First-principles data

r²SCAN+rVV10 predicts that the reaction O-[C3H9Si]* + NiCp2 → O-Ni(C5H5)* + [C3H9Si]C5H5 (NiCp2 = bis(cyclopentadienyl)nickel) at a full inhibitor layer of (dimethylamino)trimethylsilane (bound by SiMe3(NMe2) + H* → SiC3H9* + C2H7N; 2.8 per nm²) on a-SiO2 slab with 4.1 surface OH per nm² (surface cell area 1.45 nm²) (remark: one patch of a glass that a learned potential made; the slab has a lower form) has a transition-state Si–C distance (reacting atoms) of 2.38 Å, a transition-state Ni–O distance (reacting atoms) of 2.09 Å, a transition-state Si–O distance (reacting atoms) of 1.97 Å, a reacting Ni-C distance at the transition state, shortest of 5 of 2.09 Å and a longest of the 5 reacting Ni–C distances at the transition state of 3.50 Å.
r²SCAN+rVV10 predicts that the reaction O-[C3H9Si]* + ZnEt2 → O-ZnEt* + [C3H9Si]Et (ZnEt2 = diethylzinc) at a full inhibitor layer of (dimethylamino)trimethylsilane (bound by SiMe3(NMe2) + H* → SiC3H9* + C2H7N; 2.5 per nm²), less one molecule per cell, on a-HfO2 slab with 6.7 surface OH per nm² (surface cell area 1.19 nm²) (remark: one patch of a glass that a learned potential made) has a transition-state Si–C distance (reacting atoms) of 2.45 Å, a transition-state Zn–O distance (reacting atoms) of 2.04 Å, a transition-state Si–O distance (reacting atoms) of 1.80 Å and a transition-state Zn–C distance (reacting atoms) of 2.12 Å.